Computed values

[DD-RSH-CAM] α-Ga2O3 [R-3c, rhombohedral], Ag_Ga: distance from the Ag atom to its nearest neighbour, O (charge +2) = 1.97 Å, displacement of the Ag atom from the lattice site (charge +2) = 0.16 Å, distance from the Ag atom to its nearest neighbour, O (charge +1) = 1.98 Å, displacement of the Ag atom from the lattice site (charge +1) = 0.11 Å, distance from the Ag atom to its nearest neighbour, O (charge 0) = 2.08 Å, displacement of the Ag atom from the lattice site (charge 0) = 0.03 Å